Computed values

| crystal | system | functional | remark | result |
|---|---|---|---|---|
| a regular Al-O bond near the interface of Al2O3 on As-terminated In0.5Ga0.5As(001) | 1.0 Å into the amorphous Al2O3 from interface 1, the upper As-terminated (001) face of In0.5Ga0.5As against Al2O3, total charge 0, reaction: Al-O + HCl → Al-Cl + H-O | r²SCAN+rVV10 | one path at one site in one model; the bonds that change differ from those named; an end point may not be fully relaxed; more than one step, with one saddle converged; not checked against measurements | E_TS − E_FS 1.92 eV |
| α-cristobalite SiO2(101) with 4.9 single silanols per nm² | reaction B-O-H* + InMe3 → B-O-InMe2* + CH4 (next cycle's ligand exchange; following O-H* + BCl3 → O-BCl2* + HCl and then O-BCl2* + H2O → O-BCl(OH)* + HCl and then O-BCl(OH)* + H2O → O-B(OH)2* + HCl; the grafted B is bonded to one O of the surface), 1.63 nm² cell | rev-vdW-DF2//r²SCAN+rVV10 | r2SCAN+rVV10 missed its lab check on barriers; other bonds change too | reverse activation energy relative to the adsorbed products 1.51 eV |
| oxygen vacancy near the Al₂O₃/Si(001) interface | 0.5 Å into the amorphous Al2O3 from interface 2, the lower (001) face of Si against Al2O3, total charge +1, reaction: H in the O vacancy → the vacancy + H on a nearby anion | DFT (r2SCAN) | one path at one site in one model; the products have a lower arrangement; not checked against measurements | E_TS − E_FS 1.62 eV; energy of the final state relative to the initial state -0.14 eV |
| InAs(111)B-2×2 free of foreign adsorbates | reaction In(CH3)3(g) → In(CH3)2* + CH3* (dissociative adsorption) at two atoms of one trimer (bare As and bare As), 1.92 nm² cell | RPBE//r²SCAN+rVV10 | r2SCAN+rVV10 missed its lab check on barriers; other bonds change too | energy barrier of the reverse step 0.60 eV |
| near-interface Ge dangling bond with two Si and one Ge back-bonds at SiO₂ on strain-relaxed Si₀.₇₅Ge₀.₂₅(001) | 0.9 Å into the Si0.75Ge0.25 from interface 1, total charge +1, reaction: Ge-H → bare Ge + H in a nearby bond | DFT (r2SCAN) | one path at one site in one model; the products have a lower arrangement; the same calculation in HSE06 missed its lab check | E_TS − E_FS 0.30 eV |
| otherwise clean Si(001)-2×1, with one C atom just under the site | reaction BH2* → BH* + H* (decomposition of an adsorbed fragment; the group's H moves to a surface Si atom that is three or more bonds from its site, and its B atom bonds to a surface Si atom that is two bonds from its site) at the two atoms of one dimer (Si-BH2 and Si-H), 2.36 nm² cell | HSE06-D3(BJ)//r²SCAN+rVV10 | r2SCAN+rVV10 missed its lab check on barriers; a further reaction gives a lower product; may be too high, as neighbouring dimers tilt alike at a saddle; the surface rearranged as it relaxed | energy barrier of the reverse step 1.09 eV |
| chlorinated (110) surface of rutile TiO₂ bearing 2.6 Cl/nm² at terminal sites and 2.6 Cl/nm² at bridging sites | etch step *TiCl2 + *O + HF(g) + HF(g) → *TiCl2-F + *O-H + HF(g), where F is shared with Ti (HF splitting its H-F bond over TiCl2 and O, with a second HF as the proton's relay), at a site where one Ti atom starts bonded to O at 1.83, O at 1.84, O at 1.96, O at 2.01, Cl at 2.47, Cl at 2.50 Å, 1.15 nm² cell | RPBE//r²SCAN+rVV10 | not checked against measurements; a barrierless path may exist; a higher saddle may lie on the way; includes the strain of a crowded layer; other bonds change too; sensitive to the slab's thickness; the barrier may be largely the molecule's release from another site; the product isn't quite the equation's; the saddle covers only a later part of the step; the saddle covers only part of the step | reverse activation energy from the adsorbed products 0.92 eV |
| hydroxylated α-Al2O3(0001), with 15.3 bridging OH per nm² | reaction O-H* + O-Ge(OH)3* → (O)2Ge(OH)2* + H2O (condensation; following O-H* + GeCl4 → O-GeCl3* + HCl and then O-GeCl3* + H2O → O-GeCl2(OH)* + HCl and then O-GeCl2(OH)* + H2O → O-GeCl(OH)2* + HCl and then O-GeCl(OH)2* + H2O → O-Ge(OH)3* + HCl; the grafted Ge is bonded to one O and two OH of the surface), 1.37 nm² cell | r²SCAN+rVV10 | not checked against measurements | reverse activation energy relative to the adsorbed products 0.49 eV |
| a C dangling bond (backed by three Si) near the interface of SiO2 on the polar faces of 4H-SiC | 0.8 Å into the 4H-SiC from interface 2, the C face, (000-1), of 4H-SiC against SiO2, total charge 0, reaction: C• + H2S → C-SH + H | DFT (r2SCAN) | one path at one site in one model; the bonds that change differ from those named; the end is hardly a minimum; not checked against measurements | E_TS − E_FS 0.00 eV; energy of the final state relative to the initial state 2.32 eV |
| a regular Si-Si bond near the interface of SiO2 on Si(001) (model 3) | 1.6 Å into the Si from interface 1, total charge 0, reaction: Si-Si + H2S → Si-SH + H-Si | RPBE | one path at one site in one model; an end point may not be fully relaxed; more than one step, with one saddle converged; the products have a lower arrangement; not checked against measurements | E_TS − E_FS 0.94 eV |
| bare GaAs(110) | etch step *GaBr + HBr(g) → *GaBr-Br + H (on 1 As), where Br is shared with Ga (HBr splitting its H-Br bond; once the site has reacted with 1 HBr), 1.35 nm² cell | r²SCAN+rVV10 | not checked against measurements; a barrierless path may exist; a higher saddle may lie on the way; the molecule first splits at other atoms; the saddle covers only a later part of the step; the saddle covers only part of the step | E_a (reverse) 0.08 eV |
| Si(100)-(2×1), with one H on each dimer atom | etch step (*Si)2(*SiH)SiBr + Br2(g) → (*Si)2SiBr2 + *SiHBr (Br2 breaking the Si-Si dimer bond), 1.18 nm² cell | HSE06-D3(BJ)//r²SCAN+rVV10 with a ωB97M-V cluster correction | r2SCAN+rVV10 missed its lab check on barriers; a lower path may exist; for an etchant aimed at that atom, though a free one may go elsewhere; the molecule's second half may instead land elsewhere or escape | E_a (reverse) 3.11 eV |
| Si0.5Ge0.5(100)-(2×1), with one H on each dimer atom | etch step (*Ge)2(*GeH)SiF + HF(g) + H2O(g) → (*Ge)(*GeH)SiF2 + *GeH + H2O(g) (HF breaking the Si-Ge back bond, with H2O as the proton's relay), at the Si that starts bonded to F at 1.61, Ge at 2.38, Ge at 2.39 and Ge at 2.45 Å, whose 2.39 Å bond breaks, 1.22 nm² cell | RPBE//r²SCAN+rVV10 | r2SCAN+rVV10 missed its lab check on barriers; a higher saddle may lie on the way; one random arrangement of the alloy; the saddle covers only a later part of the step; the saddle covers only part of the step | reverse activation energy relative to the adsorbed products 1.25 eV |
| otherwise H-covered Ge(110) | reaction GeH3SiH3(g) → GeH3* + SiH3* (dissociative adsorption) at two bonded surface atoms (bare Ge and bare Ge), 1.36 nm² cell | HSE06-D3(BJ)//r²SCAN+rVV10 | r2SCAN+rVV10 missed its lab check on barriers; a lower path may exist; other bonds change too; the product isn't quite the equation's | energy barrier of the reverse step 0.71 eV |
| vacant O site near the boundary between non-crystalline La₂O₃ and non-crystalline HfO₂ | 0.5 Å into the amorphous La2O3 from interface 1, total charge +2, reaction: among the atoms of H in the O vacancy + H on a nearby anion, a step that breaks La-O, La-O, La-O, La-O, La-H, Hf-O, Hf-H and O-H and forms La-H, La-O, La-O, La-O, La-H, La-H, O-H, Hf-O and Hf-H | hybrid DFT (HSE06) | one path at one site in one model; a more direct path may be much lower; may include a change elsewhere in the stack; not checked against measurements | E_TS − E_FS 1.10 eV |
| fluorinated bixbyite In₂O₃(111) at 10.1 F/nm² | etch step *InF4 + HCl(g) → *InF4-Cl + H (on 1 F) (HCl splitting its H-Cl bond), 1.78 nm² cell | RPBE//r²SCAN+rVV10 | not checked against measurements; a barrierless path may exist; other bonds change too; the product isn't quite the equation's; the surface has many forms, and lower ones may exist | E_a (reverse) 0.32 eV |